HSE06-D3(BJ)//r²SCAN+rVV10 gives a neutral N atom on Ge's site in Ge(001)-(2×1):Cl (1.28 nm² supercell) (remark: r2SCAN+rVV10 missed its lab check; includes a rearrangement of the surface) a segregation energy from the ninth atomic layer to the second atomic layer (negative if favourable) of -0.93 eV, a segregation energy from the ninth atomic layer to the third atomic layer (between the dimer rows) (negative if favourable) of 0.14 eV and a segregation energy from the ninth atomic layer to the fourth atomic layer (between the dimer rows) (negative if favourable) of 0.08 eV.